DFT results

compound  space group  system  theory  calculated bandgap [eV]
MnFePd3Pt3  Amm2  on the lattice of MnFePd3Ni3  DFT-LDA  0.00